| compound | space group | case | functional | remark | result |
|---|---|---|---|---|---|
| Heusler Ru2TiSn | Fm-3m | Sb on Sn's site | r²SCAN with HSE06 band edges | further charges may be stable | ε(0/+1) − E_v 0.67 eV; donor ionization energy (0/+1) 0.00 eV |
| silver zinc aluminum sulfide (AgZn2AlS4) | I-42m | nickel-for-zinc substitution | r²SCAN with HSE06 band edges | - | ε(0/+1) − E_v 0.45 eV; donor ionization energy (0/+1) 2.64 eV; acceptor ionization energy (-1/0) 2.20 eV; E_c − ε(-1/0) 0.89 eV |
| Sn2P2Se6 | P2_1/c | nitrogen-for-selenium substitution, 4e site (0.29, 0.7, 0.96) | HSE06 | further charges may be stable | acceptor ionization energy (-1/0) 0.07 eV; E_c − ε(-1/0) 1.64 eV |
| TlRe3Se4Cl2 | P-1 | selenium vacancy, Wyck. 2i, x/a = 0.46, y/b = 0.86, z/c = 0.9 | r²SCAN+rVV10 with HSE06 band edges | - | ε(0/+1) − E_v 0.42 eV; donor ionization energy (0/+1) 1.77 eV |
| calcium bismuth gallium oxide (Ca2BiGaO6) | P2_1/c | tin-for-bismuth substitution | HSE06 | further charges may be stable | ε(-1/+1) − E_v 1.07 eV; E_c − ε(-1/+1) 1.68 eV |
| cuprite Cu2O | - | copper vacancy | HSE06 | the host may rearrange around v_Cu(0) | acceptor ionization energy (-1/0) 0.32 eV; E_c − ε(-1/0) 1.71 eV |
| GaVO4 | C2/m | Co on Ga's site | r²SCAN with HSE06 band edges | further charges may be stable | ε(+2/+3) − E_v 0.66 eV; E_c − ε(+2/+3) 3.05 eV; ε(+1/+2) − E_v 0.77 eV; E_c − ε(+1/+2) 2.94 eV; ε(0/+1) − E_v 1.29 eV; donor ionization energy (0/+1) 2.42 eV |
| bismuth scandium sulfide (BiScS3) | P2_1/m | zirconium-for-scandium substitution | r²SCAN+rVV10 with HSE06 band edges | - | ε(0/+1) − E_v 1.80 eV; donor ionization energy (0/+1) 0.01 eV |
| Sr2Zn2O2SeS | P3m1 | sulfur vacancy | DD-RSH-CAM | further charges may be stable | ε(0/+2) − E_v 2.26 eV; E_c − ε(0/+2) 1.74 eV; acceptor ionization energy (-1/0) 3.51 eV; E_c − ε(-1/0) 0.49 eV |
| LaCuHf2N4 | Cmcm | Nb on Hf's site | r²SCAN with HSE06 band edges | - | acceptor ionization energy (-1/0) 0.98 eV; E_c − ε(-1/0) 0.03 eV |
| BaSiO3 | R-3m | Ba vacancy, site 6c at 0 0 0.21 | r²SCAN with HSE06 band edges | - | ε(-2/-1) − E_v 1.26 eV; E_c − ε(-2/-1) 4.05 eV |
| gallium antimonide (GaSb) | - | pair made of a gallium-on-antimony antisite defect and a gallium-on-antimony antisite defect | r2SCAN | - | ε(-3/-2) − E_v 0.44 eV |
| LaSb5O12 | R-3m | fluorine-for-oxygen substitution, Wyckoff site 18h, x = 0.12, y = 0.88, z = 0.13 | HSE06 | - | ε(-1/+1) − E_v 3.63 eV; E_c − ε(-1/+1) 1.07 eV |
| strontium scandium gallium sulfide (Sr2ScGaS5) | Cmc2_1 | zirconium-for-scandium substitution | DD-RSH-CAM | further charges may be stable | ε(0/+1) − E_v 2.78 eV; donor ionization energy (0/+1) 0.78 eV |
| CdPtGeO5 | C2/c | cobalt-for-platinum substitution | r²SCAN with HSE06 band edges | - | acceptor ionization energy (-1/0) 1.06 eV; E_c − ε(-1/0) 1.30 eV; ε(-2/-1) − E_v 1.98 eV; E_c − ε(-2/-1) 0.38 eV |
| Sr3TeS2 | Immm | fluorine-for-tellurium substitution | HSE06 | - | ε(0/+1) − E_v 2.40 eV; donor ionization energy (0/+1) 0.24 eV |
| ordered inverse spinel Zn2TiO4 | - | lithium-for-zinc substitution, crystallographic site 4a located at 0, 0.24, 0 | r²SCAN with HSE06 band edges | further charges may be stable | acceptor ionization energy (-1/0) 0.70 eV; E_c − ε(-1/0) 3.46 eV |
| ZnGa2Se4 | P-42m | Li on Zn's site | HSE06 | further charges may be stable | acceptor ionization energy (-1/0) 0.41 eV; E_c − ε(-1/0) 1.77 eV |
| Hg2ZnSe3 | Cc | Se vacancy, site 4a at 0.15 0.09 0.39 | r²SCAN+rVV10 with HSE06 band edges | further charges may be stable | ε(0/+2) − E_v 0.43 eV; E_c − ε(0/+2) 0.14 eV |
| strontium yttrium oxide (SrY2O4) | Fd-3m | magnesium-for-yttrium substitution | r²SCAN with HSE06 band edges | - | acceptor ionization energy (-1/0) 1.17 eV; E_c − ε(-1/0) 4.11 eV |
| KIO4 | I4_1/a | potassium vacancy | HSE06 | further charges may be stable | acceptor ionization energy (-1/0) 1.36 eV; E_c − ε(-1/0) 3.08 eV |
| magnesium cadmium telluride (MgCd3Te4) | P-43m | hydrogen in an interstitial position | r²SCAN+rVV10 with HSE06 band edges | - | ε(-1/+1) − E_v 1.15 eV; E_c − ε(-1/+1) 0.85 eV |
| MgSnAsP | I2_12_12_1 | phosphorus vacancy | HSE06 | - | ε(0/+1) − E_v 0.74 eV; donor ionization energy (0/+1) 0.98 eV; acceptor ionization energy (-1/0) 0.92 eV; E_c − ε(-1/0) 0.79 eV |
| magnesium tin selenide (Mg4SnSe6) | Cc | selenium-on-tin antisite defect | r²SCAN+rVV10 with HSE06 band edges | - | ε(0/+2) − E_v 1.14 eV; E_c − ε(0/+2) 1.54 eV; acceptor ionization energy (-1/0) 1.94 eV; E_c − ε(-1/0) 0.74 eV; ε(-2/-1) − E_v 1.96 eV; E_c − ε(-2/-1) 0.72 eV |